Computed values

When Cs2ZnSnTe4 (I-42m) is calculated with PBEsol (remark: without LO-TO splitting), the highest Γ-point phonon frequency is 196 cm^-1.